{"formula": "amorphous SiBCN with 8% H (modelled as Si28B24N54C8H10)", "case": "reaction B-C + HF → B-F + H-C of one molecule with one B-C bond, at one 1.57 Å bond picked as typical, with the attacked B bonded to 2 N and 1 C, and the leaving C to 2 B and 2 Si at angles of 108°, 113° and 114° to the bond, in the product", "xc": "r2SCAN+rVV10", "remark": "the glass is a bond-switching model; the molecule splits at another bond first", "partial charge of the attacked boron from Bader analysis [e]": 2.34, "Bader charge on the leaving C atom [e]": -2.11, "QTAIM charge of the molecule's F atom [e]": -0.87, "net Bader charge on the transferring H [e]": -0.02}
{"formula": "gas-phase ligand exchange between SiF4 and Al(CH3)2Cl to form SiClF3 and Al(CH3)2F", "xc": "ωB97M-V//ωB97X-D3(BJ)", "remark": "not checked against measurements", "TS enthalpy at 298 K relative to separated reactants (singlet pathway, step 2 of 2) [kJ/mol]": 9.2}